Computed values

According to r²SCAN, a Zn atom (bonded to 4 O; 2.12 Å from the defect) at an O vacancy holding two H (charge +2; as one H on metal and a hydroxyl; the missing O was bonded to 2 In and 1 Zn; nearest metals In at 2.1 Å, Zn at 2.1 Å, In at 2.2 Å, Ga at 2.9 Å and Zn at 3.4 Å) in a-InGaZnO<sub>4</sub> model prepared by cooling at 3 K/ps (remark: not checked against measurements; a learned potential made the glass; without the cell's charged background, about 0.2 eV higher per unit of positive charge; with the core hole its sign may differ) has a Zn 1s binding energy shift without final-state effects, relative to the Zn average in the defect-free film of 0.57 eV and a change in the atom's initial-state Zn 1s binding energy on introducing the defect of 0.67 eV.